low-density amorphous InGaZnO4 (5.24 g/cm³), 13 O atoms (those within 4 Å of the defect) at an O vacancy holding one H (charge +1; as H on metal; the missing O was bonded to 2 In and 1 Ga; nearest metals In at 2.0 Å, Ga at 2.0 Å, In at 2.1 Å, Ga at 3.0 Å and In at 3.5 Å); r2SCAN (remark: not checked against measurements; a learned potential made the glass; without the cell's charged background, about 0.2 eV higher per unit of positive charge); average initial-state O 1s core-level binding energy shift relative to the same atoms in the defect-free structure 0.05 eV